When AgCdSeF (space group P4/nmm) (at the lattice parameters of AgPbSeF) is calculated with PBEsol, the density of states within about 0.2 eV of the Fermi level is 0.158 states/eV per atom.

We ran r2SCAN+SOC on the hafnium rhodium copper silicide HfRh$_4$Cu$_2$Si (space group P4/mmm) and found that its density of states within about 0.2 eV of the Fermi level is 0.525 states/eV per atom.

We ran WC on the Mn-Ta-Nb compound MnTaNb (space group P3m1) (at the lattice parameters of TiTaNb) and found that its density of states within about 0.2 eV of the Fermi level is 0.852 states/eV per atom and its mean Fermi velocity is 4.088 10⁵ m/s.

We ran r²SCAN on NbRuCoAl (space group Pmmm) and found that its density of states within about 0.2 eV of the Fermi level is 0.400 states/eV per atom, its mean Fermi velocity is 4.269 10⁵ m/s, its spin polarisation near the Fermi level is 82.76 %, its shear modulus (Hill average) is 104.8 GPa, its Young's modulus (Hill average) is 269.5 GPa and its largest spin moment on one atom is 1.273 μB.

We ran HSE12 on PtPd2Zn6 (space group C2/m) and found that its density of states within about 0.2 eV of the Fermi level is 0.195 states/eV per atom.

We ran MVS on the Mg-Pd-In compound Mg$_3$Pd$_4$In$_2$ (space group P$\bar{3}$m1) and found that its density of states within about 0.2 eV of the Fermi level is 0.337 states/eV per atom.

When the Ce-Co-Zn compound Ce$_3$Co$_2$Zn$_2$ (space group C2/m) is calculated with r²SCAN, the density of states within about 0.2 eV of the Fermi level is 1.506 states/eV per atom.

We ran TM on the Sc-Ta-Cd compound Sc$_4$TaCd$_5$ (space group P4/mmm) (remark: doubtful: the cell isn't fully relaxed) and found that its density of states within about 0.2 eV of the Fermi level is 0.881 states/eV per atom.

When the palladium gold phosphide PdAuP$_2$ (space group P$\bar{3}$m1) (P = 2 GPa) is calculated with PBEsol, the density of states within about 0.2 eV of the Fermi level is 0.442 states/eV per atom, the mean Fermi velocity is 6.107 10⁵ m/s, the elastic constant C11 is 173.2 GPa, the elastic constant C12 is 144.6 GPa, the elastic constant C13 is 115.2 GPa and the elastic constant C33 is 279.5 GPa.

We ran PBEsol on FeRh2Al (space group P4/mmm) and found that its density of states within about 0.2 eV of the Fermi level is 0.659 states/eV per atom, its mean Fermi velocity is 2.985 10⁵ m/s, its spin polarisation near the Fermi level is -73.63 %, its shear modulus (Hill average) is 95.67 GPa, its Young's modulus (Hill average) is 250.4 GPa and its elastic constant C11 is 291.8 GPa.

We ran HSE06 on the aluminum bismuth telluride Al$_3$BiTe$_2$ (space group I4/mmm) (at the lattice parameters of In$_3$BiTe$_2$) and found that its density of states within about 0.2 eV of the Fermi level is 0.348 states/eV per atom.

We ran LDA (VWN) on the cesium hafnium antimonide CsHfSb (space group P4/nmm) and found that its density of states within about 0.2 eV of the Fermi level is 1.071 states/eV per atom.